Rh(CH$_2$CHCH$_2$)(CO)* → Rh(CO)* + CH$_2$CHCH$_2$* on Rh(100) was studied in harmonic transition-state theory on rev-vdW-DF2 (remark: this method missed its lab check on barriers), where its log10(k$_1$/s⁻¹), forward step, T = 200 °C equals 10.7, its log10(k$_1$/s⁻¹), forward step, T = 300 °C equals 11.1, its log10(k$_1$/s⁻¹), forward step, T = 400 °C equals 11.3 and its log₁₀(k_−1/s⁻¹), reverse step, per site with θ = 1 for each reacting adsorbate, T = 300 °C equals 11.3.
the reaction Ir(CH$_2$CHCH$_2$)$_3$* + O* → Ir(CH$_2$CHCH$_2$)$_2$* + CH$_2$CH(CH$_2$)O* on the Ir(100) surface was studied in harmonic transition-state theory on rev-vdW-DF2 (remark: this method missed its lab check on barriers; only an estimate, as no saddle converged), where its log₁₀(k$_1$/s⁻¹), forward step, per site with θ = 1 for each adsorbed reactant, T = 200 °C equals 8.8, its log₁₀(k$_1$/s⁻¹), forward step, per site with θ = 1 for each adsorbed reactant, T = 300 °C equals 9.5, its log₁₀(k$_1$/s⁻¹), forward step, per site with θ = 1 for each adsorbed reactant, T = 400 °C equals 10.0 and its log₁₀(k_−1/s⁻¹), reverse step, per site with θ = 1 for each reacting adsorbate, T = 300 °C equals -23.5.